DFT results

Ag5In (space group Amm2); r2SCAN; reflectivity for light of wavelength 450 nm 79 %; reflectivity for light of wavelength 550 nm 82 %; reflectivity for light of wavelength 633 nm 83 %; reflectivity for light of wavelength 650 nm 84 %
Mg2Rh2Zn (space group P4/mbm); r2SCAN; reflectivity for light of wavelength 450 nm 48 %; reflectivity for light of wavelength 550 nm 55 %; reflectivity for light of wavelength 633 nm 58 %; reflectivity for light of wavelength 650 nm 59 %
Sc2MgAg6 (space group C2/m); r2SCAN; reflectivity for light of wavelength 450 nm 48 %; reflectivity for light of wavelength 550 nm 50 %; reflectivity for light of wavelength 633 nm 53 %; reflectivity for light of wavelength 650 nm 53 %
Ca2Ir2InGa3 (space group Cm); r2SCAN; reflectivity for light of wavelength 450 nm 48 %; reflectivity for light of wavelength 550 nm 52 %; reflectivity for light of wavelength 633 nm 58 %; reflectivity for light of wavelength 650 nm 59 %
HfTa2AlC2 (space group P6_3/mmc); r2SCAN; reflectivity for light of wavelength 450 nm 44 %; reflectivity for light of wavelength 550 nm 47 %; reflectivity for light of wavelength 633 nm 54 %; reflectivity for light of wavelength 650 nm 55 %
CaMgNi (space group Pnma); r2SCAN; reflectivity for light of wavelength 450 nm 65 %; reflectivity for light of wavelength 550 nm 66 %; reflectivity for light of wavelength 633 nm 64 %; reflectivity for light of wavelength 650 nm 64 %
Cr2CoB2 (space group Immm); r2SCAN; reflectivity for light of wavelength 450 nm 52 %; reflectivity for light of wavelength 550 nm 60 %; reflectivity for light of wavelength 633 nm 61 %; reflectivity for light of wavelength 650 nm 61 %
CaY2Bi2 (space group P4/mbm); r2SCAN+rVV10; reflectivity for light of wavelength 450 nm 39 %; reflectivity for light of wavelength 550 nm 39 %; reflectivity for light of wavelength 633 nm 40 %; reflectivity for light of wavelength 650 nm 41 %
Zr9Mo4Ni (space group P63/mmc); r2SCAN; reflectivity for light of wavelength 450 nm 57 %; reflectivity for light of wavelength 550 nm 59 %; reflectivity for light of wavelength 633 nm 61 %; reflectivity for light of wavelength 650 nm 62 %
PtGe4 (space group P4/nbm); r2SCAN; reflectivity for light of wavelength 450 nm 66 %; reflectivity for light of wavelength 550 nm 67 %; reflectivity for light of wavelength 633 nm 66 %; reflectivity for light of wavelength 650 nm 66 %
Ag4Zn3In (space group Immm); r2SCAN; reflectivity for light of wavelength 450 nm 77 %; reflectivity for light of wavelength 550 nm 76 %; reflectivity for light of wavelength 633 nm 74 %; reflectivity for light of wavelength 650 nm 73 %
BaRhIrSi2 (space group I-4m2); r2SCAN; reflectivity for light of wavelength 450 nm 41 %; reflectivity for light of wavelength 550 nm 41 %; reflectivity for light of wavelength 633 nm 51 %; reflectivity for light of wavelength 650 nm 53 %
HfNiAu (space group I4mm); r2SCAN; reflectivity for light of wavelength 450 nm 46 %; reflectivity for light of wavelength 550 nm 46 %; reflectivity for light of wavelength 633 nm 43 %; reflectivity for light of wavelength 650 nm 42 %
AuGe3Te4 (space group Amm2); r2SCAN+rVV10; reflectivity for light of wavelength 450 nm 75 %; reflectivity for light of wavelength 550 nm 73 %; reflectivity for light of wavelength 633 nm 72 %; reflectivity for light of wavelength 650 nm 72 %
TiBe12 (space group I4/mmm); r2SCAN; reflectivity for light of wavelength 450 nm 48 %; reflectivity for light of wavelength 550 nm 50 %; reflectivity for light of wavelength 633 nm 53 %; reflectivity for light of wavelength 650 nm 53 %
CaRuGa4 (space group Pmma); r2SCAN; reflectivity for light of wavelength 450 nm 53 %; reflectivity for light of wavelength 550 nm 50 %; reflectivity for light of wavelength 633 nm 49 %; reflectivity for light of wavelength 650 nm 50 %
InGa3Bi (space group C2/m); r2SCAN; reflectivity for light of wavelength 450 nm 82 %; reflectivity for light of wavelength 550 nm 82 %; reflectivity for light of wavelength 633 nm 82 %; reflectivity for light of wavelength 650 nm 82 %
BaIrGa3 (space group Imma); r2SCAN; reflectivity for light of wavelength 450 nm 54 %; reflectivity for light of wavelength 550 nm 50 %; reflectivity for light of wavelength 633 nm 50 %; reflectivity for light of wavelength 650 nm 50 %
Sc3Cu2 (space group P4/mbm); r2SCAN; reflectivity for light of wavelength 450 nm 33 %; reflectivity for light of wavelength 550 nm 52 %; reflectivity for light of wavelength 633 nm 62 %; reflectivity for light of wavelength 650 nm 63 %
Ni6Ge2P (space group P-62m); r2SCAN; reflectivity for light of wavelength 450 nm 51 %; reflectivity for light of wavelength 550 nm 57 %; reflectivity for light of wavelength 633 nm 60 %; reflectivity for light of wavelength 650 nm 61 %
ErNi2B2C (space group I4/mmm); r2SCAN; reflectivity for light of wavelength 450 nm 51 %; reflectivity for light of wavelength 550 nm 49 %; reflectivity for light of wavelength 633 nm 53 %; reflectivity for light of wavelength 650 nm 53 %
Pr2AuP2O (space group C2/m); r2SCAN; reflectivity for light of wavelength 450 nm 36 %; reflectivity for light of wavelength 550 nm 38 %; reflectivity for light of wavelength 633 nm 35 %; reflectivity for light of wavelength 650 nm 36 %
CuAgAl (space group I4mm); r2SCAN; reflectivity for light of wavelength 450 nm 56 %; reflectivity for light of wavelength 550 nm 55 %; reflectivity for light of wavelength 633 nm 66 %; reflectivity for light of wavelength 650 nm 69 %
Sc2TiRh5Si2 (space group P4/mbm); r2SCAN; reflectivity for light of wavelength 450 nm 51 %; reflectivity for light of wavelength 550 nm 48 %; reflectivity for light of wavelength 633 nm 48 %; reflectivity for light of wavelength 650 nm 49 %
Ti2Ta4W3 (space group P-3m1); r2SCAN; reflectivity for light of wavelength 450 nm 47 %; reflectivity for light of wavelength 550 nm 47 %; reflectivity for light of wavelength 633 nm 48 %; reflectivity for light of wavelength 650 nm 49 %
YZnSi (space group P63/mmc); r2SCAN; reflectivity for light of wavelength 450 nm 41 %; reflectivity for light of wavelength 550 nm 48 %; reflectivity for light of wavelength 633 nm 50 %; reflectivity for light of wavelength 650 nm 50 %
TiNi5Al2 (space group I4/mmm); r2SCAN; reflectivity for light of wavelength 450 nm 60 %; reflectivity for light of wavelength 550 nm 60 %; reflectivity for light of wavelength 633 nm 66 %; reflectivity for light of wavelength 650 nm 65 %
Hf2Ga2Al (space group C2/m); r2SCAN; reflectivity for light of wavelength 450 nm 48 %; reflectivity for light of wavelength 550 nm 50 %; reflectivity for light of wavelength 633 nm 52 %; reflectivity for light of wavelength 650 nm 52 %
Li5Au2Tl (space group I4/mmm); r2SCAN; reflectivity for light of wavelength 450 nm 81 %; reflectivity for light of wavelength 550 nm 85 %; reflectivity for light of wavelength 633 nm 84 %; reflectivity for light of wavelength 650 nm 83 %
Cs3Ag2BaBr9 (space group P-3m1); r2SCAN+rVV10; reflectivity for light of wavelength 450 nm 4 %; reflectivity for light of wavelength 550 nm 3 %; reflectivity for light of wavelength 633 nm 12 %; reflectivity for light of wavelength 650 nm 12 %
Pd6ZnSi (space group I4/mmm); r2SCAN; reflectivity for light of wavelength 450 nm 54 %; reflectivity for light of wavelength 550 nm 56 %; reflectivity for light of wavelength 633 nm 61 %; reflectivity for light of wavelength 650 nm 62 %
Nb3MoCo2 (space group Fmm2); r2SCAN; reflectivity for light of wavelength 450 nm 59 %; reflectivity for light of wavelength 550 nm 61 %; reflectivity for light of wavelength 633 nm 65 %; reflectivity for light of wavelength 650 nm 65 %